Calculated properties

| Crystal | Space group | Method | Adsorption energy of sulfur from HSE06 with the D4 dispersion correction [eV] |
|---|---|---|---|
| ThCu4Ag (110) | F-43m | the study of adsorption in HSE06+D4 (starting from r2SCAN's structures) | -2.562 |